compound & space group & system & method & remark & result \\
\hline
gaseous GeF4(py) & - & name: tetrafluoro(pyridine)germanium & ωB97X-D3(BJ) & - & Ge-F distance (center to ligand) 1.732 Å; Ge-N distance 2.108 Å; smallest F-Ge-F angle 95 degrees; largest F-Ge-F angle 120 degrees; smallest F-Ge-N angle 84 degrees; largest F-Ge-N angle 180 degrees \\
wurtzite GaN & - & Co_{Ga}, N↑ − N↓ equivalent to 4 μB at q = 0 and 3 μB at q = -1 & HSE & such barriers missed their lab check, and real ones can be far lower & classical capture barrier from the configuration-coordinate curves (electron capture at charge 0) 0.83 eV; Marcus capture barrier (electron capture at charge 0) 0.75 eV; Marcus capture barrier (hole capture at charge -1) 0.45 eV \\
amorphous SiO₂ with 4.1 OH/nm² & - & reaction O-H* + HfCl4 → O-HfCl3* + HCl at a full inhibitor layer of butylphosphonic acid (bound by BuPO3H2 + OH* → PC4H10O3* + H2O; 3.4 per nm²), less one molecule per cell,, 10 Pa gas pressure, 1.45 nm² cell & transition-state theory on r2SCAN+rVV10 & not checked against measurements; one patch of a glass that a learned potential made; the slab has a lower form; with estimated vibrations & log10 of the net rate per site in s⁻¹, ignoring competing reactions (150 °C) -2.2; log10 of the net rate per site in s⁻¹, ignoring competing reactions (250 °C) 0.7; log10 of the net rate per site in s⁻¹, ignoring competing reactions (350 °C) 2.7 \\
clean Ru(0001) surface versus an a-Ta₂O₅ surface with 4.7 OH groups per nm² & - & initial uptake of bis(ethylcyclopentadienyl)ruthenium after the inhibitor acetylacetone (enol) (100 Pa; a layer with a one-molecule gap in each cell wherever it stays), precursor partial pressure 10 Pa & transition-state theory on r2SCAN+rVV10 (no better than guessing on published processes) & this method missed its lab check on sticking probabilities; first steps on ideal surfaces, not a film's selectivity; one patch of a glass that a learned potential made; the slab has a lower form; this approach missed its lab check on selectivity; uptake on Ru(0001) may be too high & log10 of the uptake rate on Ru(0001) over that on Ta2O5 (150 °C) 22.2 \\
orthorhombic Si₂Ti & No. 70 & antisite mixing between the sublattices, LRO parameter 0.51, ordered = 1, random = 0 & GGA-PBEsol & the lattice partly rebuilt itself on relaxing; a cell changed shape, which a film might not allow; not fully relaxed & typical distance from Ti to the nearest Ti 2.83 Å; typical distance from Ti to the nearest Si 2.53 Å; typical distance from Si to the nearest Si 2.45 Å \\
single copper adatom on a bare AlN(101̄0) surface & - & no reaction with the surface & r2SCAN+rVV10 & this method missed its lab check & binding energy against the free atom (positive if bound) 2.49 eV \\
Sc_Mo defect 3.1 Å beneath the Si-terminated surface of tetragonal MoSi₂(112) & - & - & r2SCAN+rVV10 on rescaled rev-vdW-DF2 geometries & the same calculation in rev-vdW-DF2 missed its lab check on pure metals & substitution energy (Sc taken from solid Sc, Mo returned to solid Mo) 0.85 eV; segregation energy (from the like site 5.0 Å deep, negative if this site is favored) -0.87 eV \\
gas-phase dissociative electron attachment e⁻ + BMe2(NEt2) → BMe(NEt2)⁻ + CH3 & - & - & B2GP-PLYP-D3(BJ)//ωB97X-D3(BJ) & not checked against measurements & thermochemical threshold energy at 0 K 4.46 eV \\
CsCl-type IrAl(110) on both sides of 7 atomic planes of N-terminated rock-salt TiN(111) & - & bottom-to-top order, 6:10:6 commensurate interface supercell (surface cells per layer), max. strain 1.3%, layer-to-layer twist of close-packed rows 19°, then 19° & r2SCAN + Landauer transport & this method missed its lab check on sharp joins of pure metals; an idealized interface & specific resistance 9.17 fΩ m²; mean electron reflection probability 73.6 %; Landauer conductance per area 0.08028 ×10¹⁵ S/m² \\
β-Si₃N₄(0001) surface terminated with 6.0 OH nm⁻² and 6.0 NH nm⁻² & - & reaction O-H* + butanal → O-(butanal·H)*, 10 Pa gas pressure, 1.50 nm² cell & transition-state theory on rev-vdW-DF2//r2SCAN+rVV10 & this method missed its lab check on sticking probabilities; an unconfirmed saddle; the product can fall back, so it assumes a further step that takes 1 s; the slab has a lower form; with estimated vibrations & log10 of the net rate per site in s⁻¹, ignoring competing reactions (150 °C) -7.2; log10 of the net rate per site in s⁻¹, ignoring competing reactions (250 °C) -8.6; log10 of the net rate per site in s⁻¹, ignoring competing reactions (350 °C) -9.6; log10 of the net rate per site in s⁻¹, ignoring competing reactions (450 °C) -10.3 \\
isolated Cu adatom at an Bi-alloyed B-type step edge on Cu(111) (Bi in alternate edge sites) & - & - & RPBE & the same calculation in r2SCAN+rVV10 missed its lab check on barriers; the adatom is metastable, as it's lower once it enters or rearranges the surface; it may sink or react before it hops; the added element's arrangement is assumed & hopping barrier on the upper terrace 0.066 eV; barrier for descending the step by a hop, from its upper edge 0.928 eV; Ehrlich-Schwoebel barrier by a hop (descent saddle less terrace saddle) 0.862 eV; barrier for descending the step by exchange, from its upper edge 0.224 eV; Ehrlich-Schwoebel barrier by exchange (descent saddle less terrace saddle) 0.158 eV \\
the gas-phase dissociative ionization e⁻ + Rh(C5Me5)(CO) → Rh(C5Me5) + CO⁺ + 2 e⁻ & - & - & PBE0-D3(BJ)//ωB97X-D3(BJ) & not checked against measurements; a ground state's spin is unsure & thermochemical threshold energy at 0 K 16.18 eV \\
molybdenum (100) surface (bcc) with one chemisorbed or physisorbed carbon atom per cell & - & surface area per cell: 159 Å² & r²SCAN & not checked against measurements; the bare face reconstructs in this cell & fraction of reflected electrons that keep their in-plane wavevector 0.66; fraction of electrons reflected into another band 0.42 \\
ferroelectric Pca2_1 Hf₀.₅Zr₀.₅O₂(001) film sandwiched between W(110) electrodes under short-circuit conditions & - & 8 cation planes thick, ordered alloy, bcc W strained to fit the film, abrupt single-domain model, polarization counted from cubic fluorite, with 1 O added for each outermost cation at its top interface, polarized away from the top interface & PBEsol on r2SCAN+rVV10 geometries & not checked against measurements & shift of the top interface's electron barrier from the stoichiometric interface's 0.43 eV \\
gaseous GaMe2(NSi2H6) & - & name: (disilylamido)dimethylgallium & PBE0-D3(BJ)//ωB97X-D3(BJ) & - & vertical ionization energy 9.09 eV \\
the reaction Ru(CH3)(CO)2* → Ru(CH3)(CO)* + CO* on Ru(0001) & - & - & rev-vdW-DF2 & this method missed its lab check & activation barrier from the adsorbed reactant 0.30 eV \\